First-principles data

1. TiRuIrIn [F-43m], 193Ir Mössbauer spectrum: r²SCAN isomer shift against Ir metal (Ir) -0.25 mm/s, quadrupole splitting (Ir) 0.00 mm/s
2. V3P [P42/n]: r²SCAN mean Bader charge (V) 0.61 e, mean Bader charge (P) -1.84 e
3. Al(SeH)Se [No. 6]: r²SCAN+rVV10 field gradient Vzz (Al) -2.02 ×10²¹ V/m², field gradient's asymmetry (Al) 0.56, quadrupole coupling size (Al) 7.17 MHz, highest NQR line (Al) 2.04 MHz
4. Zr3Ni2PdAl3 [No. 189]: r²SCAN field gradient Vzz (Al) 0.80 ×10²¹ V/m², field gradient's asymmetry (Al) 0.31, quadrupole coupling size (Al) 2.83 MHz, highest NQR line (Al) 0.834 MHz
5. Fe2GaAl [I4/mmm]: r²SCAN plasma frequency 4.51 eV, rms Fermi velocity 5.16 ×10⁵ m/s, resistivity times mean free path 12.8 ×10⁻¹⁶ Ω m², lowest plasma frequency 3.60 eV, highest plasma frequency 4.91 eV, resistivity times mean free path along best axis 10.7 ×10⁻¹⁶ Ω m²
6. Ca3Pd2Au [No. 123]: r²SCAN mean Bader basin volume (Ca) 13.6 Å³, mean Bader basin volume (Pd) 30.0 Å³, mean Bader basin volume (Au) 32.3 Å³
7. RbTl2PaSe4 [No. 10]: r²SCAN+rVV10 calculated band gap 0.69 eV
8. Ba2CuTeO6 [I4/mmm]: r²SCAN calculated least direct gap slope with log volume 2.67 eV, log moment slope with log volume -0.11, hydrostatic bulk modulus 112 GPa
9. TiCo6As4 [P-6m2]: r²SCAN + spin-orbit coupling magnetic anisotropy constant -0.37 MJ/m³, magnetic anisotropy energy -0.046 meV per magnetic atom, spin magnetisation 0.41 T
10. C4H9Cl3Sn [No. 11]: r²SCAN+rVV10 (remark: elastically unstable) elastic constant (C46) 3.5 GPa
11. EuNi(OH)2Cl2 [No. 156]: HSE calculated band gap 0.83 eV
12. K2NiI2Br2 [No. 69]: r²SCAN+U+rVV10 shifted to the HSE06 gap refractive index at 589 nm (along a) 1.76, refractive index at 589 nm (along b) 2.16, refractive index at 589 nm (along c) 1.97